Formula	Space group	Case	Method	Volume [Å³/atom]
cubic GaIrRuZn	No. 216	ε_biax = -1% in the (110) plane	CHGNet 0.3.0 (machine-learned potential)	13.8